HfAl2CaO6 (P4/mmm), on the lattice of SrAl2HfO6 by r2SCAN+rVV10 → calculated minimum direct band gap 3.295 eV
W2SSe3 (P3m1) by r²SCAN → calculated minimum direct band gap 1.419 eV
Sn6SiO8 (P63mc) by HSE → calculated minimum direct band gap 2.425 eV
Ge6SSe3Te2 (Pm) by LDA → calculated minimum direct band gap 0.225 eV